Simulation summary

CsPd$_2$Bi (No. 59) by r²SCAN+rVV10 → wavelength of the reflectance dip 550 nm, reflectance at the dip 35 %
CaTiVIr$_2$ (No. 119) by r²SCAN → elastic stiffness C11 195 GPa, elastic stiffness C12 131 GPa, elastic stiffness C13 118 GPa, elastic stiffness C33 221 GPa, elastic stiffness C44 46.5 GPa, elastic stiffness C66 68.9 GPa
Lu$_3$Ni$_8$Al (No. 194) by r²SCAN → plasma frequency 2.36 eV, square root of the mean-square Fermi velocity 1.96 ×10⁵ m/s, electrical resistivity times electron MFP 19.0 ×10⁻¹⁶ Ω m², smallest principal plasma frequency 2.09 eV, largest principal plasma frequency 2.83 eV, ρλ product along the best axis 13.2 ×10⁻¹⁶ Ω m²
In3Ga5O12 (Ia-3d) by r²SCAN → Bader volume averaged over In sites 11.6 Å^3, Bader volume averaged over Ga sites 8.0 Å^3, Bader volume averaged over O sites 12.3 Å^3
Y$_2$PtAl$_3$ (No. 166) by r²SCAN → average Bader charge of Y 1.49 e, average Bader charge of Pt -3.03 e, average Bader charge of Al 0.01 e
MgHg$_2$Cd$_2$Se$_5$ (No. 119) by r²SCAN+rVV10 shifted to the HSE06 gap → calculated absorption onset relative to the band gap 0.04 eV, direct absorption edge (α = 10 μm⁻¹) 2.05 eV, linear absorption coefficient (direct transitions, 589 nm) 11 per μm, limiting efficiency of a 0.5-micrometre-thick solar cell based on the direct absorption spectrum 29.8 %
Ba2Ag3Ga (Imm2) by r²SCAN → occupation n_5p per Ba atom 6.0, E$_F$-referenced center of mass of the occupied Ba 5p partial DOS -14.02 eV, occupation n_4d per Ag atom 9.9, E$_F$-referenced center of mass of the occupied Ag 4d partial DOS -4.91 eV, occupation n_4s per Ga atom 1.6, E$_F$-referenced center of mass of the occupied Ga 4s partial DOS -5.97 eV
PdSb$_2$F$_{12}$ (palladium(II) hexafluoroantimonate) (No. 2) by r²SCAN+rVV10 → occupation n_4d per Pd atom 8.4, centre of gravity of the occupied Pd 4d states with respect to the top of the valence band -1.42 eV, occupation n_5s per Sb atom 0.6, centre of gravity of the occupied Sb 5s states with respect to the top of the valence band -9.51 eV, occupation n_5p per Sb atom 0.8, centre of gravity of the occupied Sb 5p states with respect to the top of the valence band -6.13 eV
AgCu2PdF8 (C2/m) by r²SCAN → shortest Cu–F distance 1.89 Å, shortest Pd–F distance 2.10 Å, shortest Ag–F distance 2.15 Å
BaZnP$_2$O$_7$ (barium zinc pyrophosphate) (No. 2) by r²SCAN → m$_e$* at 2° from a 0.44 m₀, electron effective mass at 8° from the b axis 0.58 m₀, electron mass 7° off the ab-plane normal 0.69 m₀
Mg$_{12}$Ga$_6$Sn (No. 148) by r²SCAN → interband imaginary permittivity ε″ at 3 eV 7.5, interband imaginary permittivity ε″ at 5 eV 1.6
C10H18N2O3 (P21) by r²SCAN+rVV10 → Bader volume averaged over C sites 7.6 Å^3, Bader volume averaged over H sites 6.4 Å^3, Bader volume averaged over O sites 15.5 Å^3, Bader volume averaged over N sites 11.1 Å^3